Computed values

With PBE0-D3(BJ), we obtain for gaseous MgCp(SH) a Mg-L bond length (L bound through C) of 2.301 Å, a Mg-L bond length (L bound through S) of 2.295 Å, a partial charge on the central Mg from IAO population analysis of 1.61 e and a QTAIM charge on the central Mg of 1.65 e.
With ωB97X-D3(BJ), we obtain for gaseous Mg(vinyl)Cl⁻ (doublet, anion of: chloro(vinyl)magnesium) a r(Mg-C) (center to ligand) of 2.141 Å, a distance between Mg and Cl of 2.322 Å and a C-Mg-Cl bond angle of 116 °.
With PBE0-D3(BJ), we obtain for gaseous MgEt2 a Mg-L bond length (L bound through C) of 2.104 Å, a partial charge on the central Mg from IAO population analysis of 1.35 e and a QTAIM charge on the central Mg of 1.53 e.
Calculations on gaseous Mg(C5Me5)2 with PBE0-D3(BJ) yield a Mg-L bond length (L bound through C) of 2.298 Å, a partial charge on the central Mg from IAO population analysis of 1.79 e and a QTAIM charge on the central Mg of 1.69 e.
With PBE0-D3(BJ), we obtain for gaseous MgCpCl a Mg-L bond length (L bound through C) of 2.292 Å, a Mg-L bond length (L bound through Cl) of 2.189 Å, a partial charge on the central Mg from IAO population analysis of 1.69 e and a QTAIM charge on the central Mg of 1.69 e.
Calculations on gaseous MgCp(NHMe)⁺ (doublet, cation of: (cyclopentadienyl)(methylamido)magnesium) with ωB97X-D3(BJ) yield a r(Mg-C) (center to ligand) of 2.244 Å, a distance between Mg and N of 2.067 Å and an angle subtended at Mg by the cyclopentadienyl ring centre and the N atom of 176 °.
Calculations on gaseous MgMeCl (name: chloro(methyl)magnesium) with ωB97X-D3(BJ) yield a distance between Mg and C of 2.066 Å, a distance between Mg and Cl of 2.191 Å and a C-Mg-Cl bond angle of 180 °.
Calculations on gaseous Mg(dmp)2 (dmp: 3-dimethylaminopropyl) with PBE0-D3(BJ) yield a Mg-L bond length (L bound through C) of 2.147 Å, a shortest centre–ligand Mg–N bond length of 2.255 Å, a d_max(Mg-N), center to ligand of 2.266 Å, a partial charge on the central Mg from IAO population analysis of 1.44 e and a QTAIM charge on the central Mg of 1.63 e.
Calculations on gaseous MgCp2(PH3) with PBE0-D3(BJ) yield a Mg-L bond length (L bound through C) of 2.322 Å, a Mg-L bond length (L bound through P) of 5.582 Å, a partial charge on the central Mg from IAO population analysis of 1.79 e and a QTAIM charge on the central Mg of 1.71 e.